optPBE-vdW gives Rb₂MoCl₄Br₂ (I4/mmm, #139) (remark: doubtful: it includes the strain energy of another functional's geometry) an enthalpy of formation of -1.59 eV atom⁻¹.
LDA predicts that V_In× in Hf₃Fe₂In (P4/mmm, #123) (24-atom supercell, elemental reference states) (remark: doubtful: it includes the strain energy of another functional's geometry) has a formation energy E_f of 2.77 eV.